First-principles data

Formula  Symmetry  Functional  Result
SrMgAsH  P3m1  hybrid DFT (HSE06)  formation energy -0.88 eV per atom
TlSn4SbO12  P21212  DFT (r2SCAN)  volume 12.2 Å³ per atom
B2 ScAl  Pm-3m  DFT (r2SCAN)  formation energy -0.48 eV per atom
CsKTe3  Imm2  r2SCAN+rVV10 with independent particles and HSE06's gap  electronic permittivity by independent particles 9.59; spread of the onset of absorption between polarisations 1.05 eV; limiting solar efficiency of a film 500 nm thick 15.8 %